a free-standing (110) film of 6 cation layers cut from tetragonal (P42/nmc) Hf0.5Zr0.5O2, indexed on a 3.6 × 3.6 × 5.2 Å cell, Hf and Zr in alternate planes, with 2 NH3 taken up on each face per 26 Å² cell by LDA on r²SCAN+rVV10 geometries (remark: not checked against measurements) → energy of the crystal that it was cut from relative to the bulk monoclinic (P21/c) phase 84.7 meV per cation
vacuum-separated HfO₂ (101) slab containing 5 cation planes and constructed from the tetragonal structure (space group P42/nmc), NH₃ adsorbed on both surfaces at 1 per 45 Å² each, indexed to lattice parameters 3.6, 3.6 and 5.2 Å by PBEsol on r²SCAN+rVV10 geometries (remark: not checked against measurements) → energy of the crystal that it was cut from relative to the bulk monoclinic (P21/c) phase 134.8 meV per cation
vacuum-separated ZrO₂ (001) slab containing 6 cation planes and constructed from the non-centrosymmetric orthorhombic structure (space group Pca2_1), [001] polar axis, two-sided H₂O adsorption, 2 per side per 27 Å² cell, sides defined by the as-cut polarization by one-shot HSE06 on r²SCAN+rVV10 orbitals and geometries (remark: not checked against measurements) → energy of the crystal that it was cut from relative to the bulk monoclinic (P21/c) phase 62.4 meV per cation